Computed values

- orthorhombic cupric fluoride (Pna21): constrained RPA (on PBEsol's bands without spin) partially screened Coulomb interaction U of the frontier d bands (cRPA) 8.1 eV, Hund's exchange J_H of the frontier d bands from constrained RPA 0.65 eV, correlation strength U/W of the frontier d bands from constrained RPA 3.12, ion-to-ion electron-transfer cost over the orbitals' spread due to hopping 4.06
- tetragonal HgCdSiTe4 (I-4): DFT-HSE06 calculated min. direct gap 1.69 eV
- MgRuRhBi (F-43m): DFT-r2SCAN volume 16.6 Å³/atom
- half-Heusler LuPdSb (F-43m): DFT-r2SCAN energy required to release solid Lu 2.65 eV per atom
- rhombohedral La2NiTiO6 (R-3): r²SCAN+U magnetic moment per atom 0.00 μB per atom
- cubic Sr2MnFeO6 (Fm-3m): r²SCAN+U formation energy from the elements -2.37 eV per atom
- monoclinic Ca2CrVO6 (P21/c): r²SCAN+U calculated density 4.36 g/cm3, energy above the convex hull of competing phases 40 meV per atom
- hexagonal GdGaAl (P-6m2): DFT-r2SCAN calculated density 6.45 g/cm3, cohesive energy (E_coh) 4.11 eV per atom, density of states at the Fermi level 0.407 per eV per atom
- monoclinic Li3Lu5O9 (Pc): DFT-HSE06 magnetic moment per atom 0.00 μB per atom
- O3-type sodium ferrite: DFT-PBE formation energy from the elements -1.38 eV per atom [lab value: formation enthalpy = -698 kJ/mol (trigonal, 298 K)]
- cubic CsKLiAlF6 (F-43m): DFT-r2SCAN formation energy from the elements -3.41 eV per atom
- trigonal NaMg2PCl2 (P-3m1): r²SCAN+rVV10 volume 23.1 Å³/atom